Computed values

Within r2SCAN+rVV10, the reaction Ge-S + HBr → Ge-Br + H-S of one molecule with one Ge-S bond in a-GeS2 (Ge–S site (2.14 Å, chosen for a low product energy), product: attacked Ge bonded to 3 S, leaving S to 2 Ge, angle 104° relative to the bond) (remark: a learned potential made the glass; the molecule splits at another bond first; the attacked bond doesn't fully break) is found to have a Ge···S separation of the attacked centre and the leaving atom of 2.31 Å, a Ge–Br distance (attacked atom to the molecule's Br) of 2.30 Å, a d(Br_molecule–H_transferred) of 3.31 Å and a S(leaving)–H(transferred) distance of 1.37 Å.